At the RPBE//rev-vdW-DF2 level, the reaction Hf(MeCp)(CH3)* → Hf(CH3)* + (MeCp)* on Hf/N-terminated HfN(100) (remark: DFT didn't follow the whole path) shows an activation energy (E_a) relative to the adsorbed reactant state of 2.10 eV.
At the r2SCAN level, an O atom (neighbours Zn at 1.87 Å (which has 4 O), Zn at 1.92 Å (4 O), Zn at 1.96 Å (4 O); 3.88 Å from the defect) at an O vacancy holding one H (charge -1; as H on metal; the missing O was bonded to 1 In and 3 Zn; nearest metals In at 1.5 Å, Zn at 1.8 Å, Zn at 1.9 Å, Zn at 2.2 Å and In at 3.3 Å) in amorphous In-Zn-O with In:Zn = 1:3 (remark: such values missed their lab check; a learned potential made the glass; it may ionize in a larger cell; metals trap two of the electrons, and in HSE06 such forms are almost never as stable as charge +1) shows a nuclear quadrupole coupling constant C_Q of ¹⁷O of 4.20 MHz and an asymmetry parameter η of the electric field gradient tensor of 0.67.
According to ωB97X-D3(BJ), the product complex for the gas-phase protonolysis reaction CuCl + HBr → CuBr + HCl (spin multiplicity 1) has an entropy change from the isolated reactants at 298 K and 1 bar of -114.5 J/(mol K) and a Hirshfeld charge of the first reactant fragment of 0.27 e.
At the r2SCAN level, substitutional Mg on the W site in amorphous W39Si23N38 (avg. over sites) (remark: not checked against measurements; a learned potential made the glass; sites were chosen for an easy hop of the host's atom) shows an impurity–vacancy binding energy with a neighboring V_W (positive values mean attraction) of 0.17 eV.
According to PBEsol, the band of the Si-O stretch of O bonded to Hf and Si (mixed with the symmetric Hf-O stretch of O bonded to Hf and Si; the higher in wavenumber of 2 such; one mode per cell) at the reacting site after the step O-H* + O-HfI3* → (O)2HfI2* + HI (earlier: HfI4 binds at O-H and loses I as HI) on a-SiO2 surface at a coverage of 4.1 OH/nm² (cell area 1.5 nm²) (remark: not checked against measurements; one small patch, and a learned potential made the glass; the product may have lower forms) has an infrared intensity I_⊥ (per cell, field perpendicular to the surface plane) of 390 km/mol.
At the PBEsol level, the band of the Ge-Si stretch of SiH3 bonded to Ge (one mode per cell) at the reacting site after the step SiH3Cl(g) → SiH3* + Cl* (at neighbouring atoms of two dimers in one row (bare Ge and bare Ge)) on otherwise H-covered Si(001)-2×1 (2.4 nm² cell) (remark: not checked against measurements; the product may have lower forms; rough, from few k-points) shows an IR intensity per cell summed over both in-plane directions of 0.8 km/mol.
According to CCSD(T)//ωB97X-D3(BJ), the gas-phase ion-pair formation e⁻ + InCl(OtBu) → In(OtBu)⁺ + Cl⁻ + e⁻ (remark: not checked against measurements) has an E_th (thermochemical, 0 K) of 6.73 eV.
According to HSE06, Be on Ga's site next to Ti on Ga's site in β-Ga2O3 in C2/m (in its lowest form at each charge) (remark: not checked against measurements) has a charge-state +1 relaxation volume, Fermi level pinned to the valence band edge of -5.6 Å3 and a relaxation volume in charge state +1 with the Fermi level at the conduction band minimum of 1.8 Å3.
At the r2SCAN+rVV10 on rescaled r2SCAN geometries level, an interstitial O atom in hexagonal tantalum diboride in P6/mmm, #191 (lowest-energy site, O coordinated by 2 B, O from H2O with H2 released) (remark: not checked against measurements; the real crystal is probably full of vacancies, unlike this ideal one) shows a solution energy E_sol excluding zero-point energy of 3.91 eV and an E_sol incl. r2SCAN ZPE of 3.73 eV.
At the HSE06 level, the complex formed by Sr at the Hf position and W at the Hf position in monoclinic hafnium oxide (charge -1, spin 1/2, about C1 symmetry, nucleus: Hf with 7 O at 2.06 to 2.26 Å, 3.45 Å from the atom with the most spin) shows a spin density integrated over the atom's Voronoi cell of 0.003 electrons and a d-orbital spin population in the atom's PAW sphere of 0.002 electrons.
According to PW6B95-D3(BJ)//ωB97X-D3(BJ), the protonolysis reaction BCl(OH)2(g) + H2O(g) → B(OH)3(g) + HCl(g) (remark: the same calculation in ωB97M-V missed its lab check on activation energies) has an enthalpy of the singlet transition state relative to the separated reactants at 298 K of 47.7 kJ mol⁻¹.
At the r2SCAN level, C_i at the C core of the Lomer edge dislocation in cubic silicon carbide in F-43m, #216 (Burgers vector 1/2⟨110⟩, line along ⟨110⟩, glide plane (001), core structure: 5/7 ring, one defect per 12.3 Å of line) (remark: the crystal between the cell's cores is strongly sheared) shows a distance of the lowest-energy site from the dislocation core centre, charge state +1 of 0.0 Å and a ΔV/V (Voronoi) of its most favorable site in the clean core (q = +1) of -0.8 %.
According to RPBE on rescaled rev-vdW-DF2 geometries, subsurface F interstitial at the Al-terminated NiAl(100) surface (1.5 × 10¹⁴ F atoms/cm², most stable position in the 2.15–4.3 Å depth range) (remark: the same calculation in rev-vdW-DF2 missed its lab check on pure metals) has an energy relative to the adsorbed state F* of 5.04 eV.
According to optB88-vdW//rev-vdW-DF2, *CH3C(O)2CHC(CH2)O + *O → *CH3C(O)2CHC(CH)O + *OH on Ir(100) (remark: not checked against measurements) has a reaction energy with each species adsorbed separately of 0.03 eV.
At the r2SCAN-D4/SMD//B3LYP-D4 level, the aqueous SiF3-H + H2O reaction (Si–H cleavage assisted by H3PO4) (3 additional explicit water molecules, 1 M etchant, associative mechanism) (remark: this method missed its lab check; the change with temperature is unreliable) shows a log10 k (Eyring, per bond, k in s⁻¹, 80 °C, 1 M etchant) of 3.4 and a log10 k (Eyring, per bond, k in s⁻¹, 160 °C, 1 M etchant) of 3.7.
At the PBEsol on r2SCAN geometries level, interstitial Na diffusion in hexagonal niobium diboride in P6/mmm, #191 (remark: not checked against measurements) shows an E_m in the (001) plane of 0.81 eV, an activation energy for migration in three dimensions of 1.61 eV, a transition-state solution energy of Na, highest saddle, vs. elemental bulk Na of 12.53 eV, an energy of the true interstitial relative to the lowest-energy configuration, in which it occupies a host site of 0.45 eV and a migration barrier for purely interstitial diffusion, without occupying a host lattice site of 0.36 eV.
According to RPBE ΔSCF on r2SCAN+rVV10 geometries, a Cl atom (in Cl4Ta; bonded to Ta, and to 2 Ta of the surface; one of 2 alike) of the adsorbed product of the step TaCl5 → TaCl4* + Cl* on bare Ta(110) surface (surface coverage 0.81 nm⁻²) (remark: not checked against measurements; the product may have lower forms) has a ΔE_B(Cl 2p3/2) + Φ(adsorbate-free surface), relative to the average over 5 Cl bonded to Ta in gaseous TaCl5 of -1.49 eV.
At the HSE06 level, Pb at the Al position in rhombohedral perovskite lanthanum aluminate (remark: spin-orbit coupling matters here, and is left out; r2SCAN misplaces the host's 4f levels; the host's gap may be too narrow; this method missed its lab check) shows a transition level (-/+) above E_v of 3.92 eV and a transition level (-/+) below E_c of 1.56 eV.
At the r2SCAN level, an O atom (bonded to 3 In and 1 Ga; 3.41 Å from the defect) at interstitial H (charge -1; as a hydroxyl; nearest metals In at 2.5 Å, In at 2.5 Å, In at 2.8 Å, In at 3.0 Å and In at 3.3 Å) in amorphous In-Ga-O with In:Ga = 3:1 (remark: not checked against measurements; a learned potential made the glass; it may ionize in a larger cell; metals trap two of the electrons, and in HSE06 such forms are almost never as stable as charge +1; includes a lasting rearrangement of the glass; without the cell's charged background, about 0.2 eV higher per unit of positive charge; with the core hole its sign may differ) shows an initial-state ΔBE(O 1s) vs. the O mean in the defect-free film of 0.26 eV and an initial-state O 1s core-level binding energy shift relative to the same atom in the defect-free structure of -0.07 eV.
At the PBE0-D3(BJ)//ωB97X-D3(BJ) level, the vapor-phase conversion of NbI5 to Nb(N(CH3)2)I4 by protonolysis with HN(CH3)2 (byproduct HI) (remark: the same calculation in ωB97M-V missed its lab check on activation energies; one step's saddle wasn't found in DFT) shows a singlet TS enthalpy at 298 K with respect to the isolated reactants (step 2 of 2) of 4.1 kJ mol⁻¹.
According to r2SCAN+rVV10, perovskite SrTiO3 with 4 Ba for Sr in 8 formula units (one quasi-random cell, (110) film at -2% biaxial strain, space group Ama2) (remark: not checked against measurements; for one orientation of the dopants) has a maximum O displacement from the ideal position of 0.05 Å.
At the rev-vdW-DF2 level, the surface reaction Pt(CH3)2(CO)_ads → Pt(CH3)(CO)_ads + CH3_ads over Pt(111) (remark: this method missed its lab check) shows an activation energy (E_a) relative to the adsorbed reactant state of 0.50 eV.
According to all-electron r2SCAN ΔSCF on r2SCAN+rVV10 geometries, a C atom (bonded to O and Co; one of 2 alike) of gaseous dicarbonyl(cyclopentadienyl)cobalt (CoCp(CO)2) (molecule in vacuo) has an E_B(C 1s) − E_B(C 1s of C bonded to 4 H in gas-phase CH4) of 1.96 eV.
At the r2SCAN+rVV10 level, an isolated W adatom on Rh(111) under 1.5% biaxial compressive strain (remark: not checked against measurements; the slab's magnetism may be an artefact) shows an activation energy for adatom hopping along the easiest direction of 0.434 eV.
At the LAK on r2SCAN geometries level, an O atom (bonded to 2 Ga and 2 Zn at 1.91 to 2.19 Å) in amorphous oxide with a metal composition of In:Ga:Zn = 1:3:6 (quenched structure 5, no defects) (remark: such values missed their lab check; a learned potential made the glass) shows a nuclear quadrupole coupling constant C_Q of ¹⁷O of 3.54 MHz.
At the r2SCAN with half a core hole level, an O atom (neighbours Ga at 1.88 Å (which has 4 O), Ga at 2.01 Å (5 O), In at 2.13 Å (5 O), In at 2.45 Å (5 O); 3.39 Å from the defect) at an O vacancy (charge 0; the missing O was bonded to 1 In, 1 Ga and 2 Zn; nearest metals In at 1.7 Å, Zn at 1.9 Å, Zn at 2.2 Å, Ga at 2.6 Å and In at 3.6 Å) in amorphous oxide with a metal composition of In:Ga:Zn = 3:2:1 (remark: such values missed their lab check; a learned potential made the glass; includes a lasting rearrangement of the glass) shows a change in oxygen K-edge X-ray absorption onset energy from that of the same atom without the defect of -0.09 eV and a shift in the center of gravity of the O K-edge absorption relative to the same atom without the defect of 0.22 eV.
According to HSE06, Sn at the Zr position in baddeleyite (zirconia) (charge -1, spin 1/2, about C1 symmetry, nucleus: O with 3 Zr at 2.13 to 2.23 Å and 1 Sn at 2.34 Å, 2.34 Å from the atom with the most spin) (remark: this charge is never the stable one) has a smallest-magnitude principal value of the ¹⁷O hyperfine tensor of -43.0 MHz, an oxygen-17 hyperfine interaction tensor eigenvalue with the middle absolute value of -43.2 MHz, a ¹⁷O principal hyperfine coupling constant (largest in magnitude) of -64.6 MHz and a core contribution to the ¹⁷O Fermi contact term of 5.06 MHz.
At the r2SCAN on r2SCAN+rVV10 geometries level, a C atom (in C4F6; bonded to 2 F and C) of reacted hexafluorobutadiene (inserted into a surface Ge-Si bond) on Si0.5Ge0.5(100) with all dimers as OH–Si–Ge–H, alternating in orientation along the row (surface coverage 0.82 nm⁻²) (remark: one random arrangement of the alloy; other products may be lower) shows a Bader charge on C in the ground state of 1.06 e.
At the r2SCAN+rVV10 level, a shorted capacitor of polar (Pca21) Hf0.5Zr0.5O2 (111) between Pt(111) electrodes (6 cation planes thick, ordered alloy, fcc Pt strained to fit the film, abrupt single-domain model, polarization counted from cubic fluorite, with Nb in place of all the outermost cations and 1/2 O added for each outermost cation at its top interface, polarized away from the top interface) (remark: not checked against measurements; an electrode reconstructed; an electrode reconstructed in the reference capacitor) shows a top-interface CBO shift from the stoichiometric-interface value of -0.48 eV.
According to PBEsol on HSE06 geometries, Ni on Ti's site in anatase TiO2 in I41/amd (charge -1, spin 1/2, about D2d symmetry, nucleus: Ni with 6 O at 1.85 to 1.99 Å, part of the defect and with the most spin) (remark: not checked against measurements) has a ⁶¹Ni quadrupole coupling constant of 25.6 MHz.
At the rev-vdW-DF2 level, the reaction TiCp2* → Ti(cyclo[CCHCHCHCH])(Cp)* + H* on Si/Ti-terminated C54-TiSi2(131) (axes a < b < c) (remark: this method puts whole depositions too far uphill; an adsorbate's ring lies on the surface, and has nearly left its metal) shows a reaction energy with each species adsorbed separately of 0.03 eV.
At the HSE06 on r2SCAN geometries level, an O atom (bonded to 2 In and 1 Ga; 2.80 Å from the defect) at an O vacancy with one H 2.9 Å away (charge -1; as H on metal; the missing O was bonded to 2 In, 1 Ga and 1 Zn; the metals nearest to the vacant site are Ga at 1.4 Å, In at 2.0 Å, In at 2.2 Å, Zn at 2.4 Å and Ga at 3.2 Å) in amorphous oxide with a metal composition of In:Ga:Zn = 3:1:1 (remark: such values missed their lab check; a learned potential made the glass; the structure isn't a minimum in HSE06; it may ionize in a larger cell; metals trap two of the electrons, and in HSE06 such forms are almost never as stable as charge +1) shows a nuclear quadrupole coupling constant C_Q of ¹⁷O of 5.37 MHz.